amorphous In-Ga oxide (In:Ga = 1:5), O atom (neighbours Ga at 1.89 Å (which has 4 O), Ga at 1.92 Å (4 O), Ga at 1.96 Å (4 O); H at 2.20 Å; 1.86 Å from the defect) at an O vacancy holding one H (charge +1; as H on metal; the missing O was bonded to 3 Ga; nearest metals Ga at 1.8 Å, Ga at 1.9 Å, Ga at 2.2 Å, Ga at 3.6 Å and Ga at 3.8 Å) / HSE06 on r²SCAN geometries (remark: such values missed their lab check; a learned potential made the glass) / oxygen-17 quadrupolar coupling C_Q: 6.08 MHz / asymmetry parameter η of the electric field gradient tensor: 0.21
amorphous ternary oxide containing indium and gallium in a mole ratio of 1 to 2, O atom (bonded to 3 Ga at 1.85 to 1.94 Å), defect-free, quenched sample 6 / DFT (r2SCAN) (remark: such values missed their lab check; a learned potential made the glass) / oxygen-17 quadrupolar coupling C_Q: 4.31 MHz / asymmetry parameter η of the electric field gradient tensor: 0.59
amorphous mixed oxide of indium, gallium and zinc in the atomic proportions 1:3:6, O atom (bonded to 1 In and 2 Zn at 1.89 to 2.02 Å), defect-free, quenched sample 7 / DFT (r2SCAN) (remark: such values missed their lab check; a learned potential made the glass) / oxygen-17 quadrupolar coupling C_Q: 4.46 MHz / asymmetry parameter η of the electric field gradient tensor: 0.46
amorphous In-Ga-Zn oxide (In:Ga:Zn = 3:2:1), O atom (bonded to 2 In, 1 Ga and 1 Zn; 3.83 Å from the defect) at an O vacancy (charge +2; the missing O was bonded to 1 In, 1 Ga and 2 Zn; nearest metals Ga at 2.3 Å, Zn at 2.3 Å, Zn at 2.5 Å, In at 2.6 Å and Zn at 3.1 Å) / HSE06 on r²SCAN geometries (remark: such values missed their lab check; a learned potential made the glass) / oxygen-17 quadrupolar coupling C_Q: 2.31 MHz
amorphous In-Ga oxide (In:Ga = 1:1), O atom (bonded to 3 Ga; 3.08 Å from the defect) at interstitial H (charge -1; as H on metal; nearest metals In at 1.8 Å, In at 2.1 Å, In at 3.1 Å, Ga at 3.3 Å and Ga at 3.3 Å) / HSE06 on r²SCAN geometries (remark: such values missed their lab check; a learned potential made the glass; usually not the lowest form at this charge; includes a lasting rearrangement of the glass) / oxygen-17 quadrupolar coupling C_Q: 5.63 MHz
amorphous In-Ga-Zn oxide (In:Ga:Zn = 1:4:1), O atom (bonded to 2 Ga and 1 Zn at 1.81 to 1.96 Å), defect-free, quenched sample 3 / HSE06 on r²SCAN geometries (remark: such values missed their lab check; a learned potential made the glass) / oxygen-17 quadrupolar coupling C_Q: 5.17 MHz
amorphous ternary oxide containing gallium and zinc in a mole ratio of 1 to 2, O atom (bonded to 1 Ga and 3 Zn; to 1 Ga and 2 Zn without the defect; 3.87 Å from the defect) at interstitial H (charge -1; as a hydroxyl; nearest metals Zn at 2.4 Å, Zn at 2.5 Å, Zn at 2.6 Å, Zn at 2.6 Å and Ga at 3.2 Å) / DFT (r2SCAN) (remark: such values missed their lab check; a learned potential made the glass; metals trap two of the electrons, and in HSE06 such forms are almost never as stable as charge +1; includes a lasting rearrangement of the glass) / oxygen-17 quadrupolar coupling C_Q: -2.51 MHz / asymmetry parameter η of the electric field gradient tensor: 0.24
a-Ga2O3, O atom (bonded to 3 Ga at 1.90 to 1.95 Å), defect-free, quenched sample 8 / DFT (r2SCAN) (remark: such values missed their lab check; a learned potential made the glass) / oxygen-17 quadrupolar coupling C_Q: 6.13 MHz / asymmetry parameter η of the electric field gradient tensor: 0.61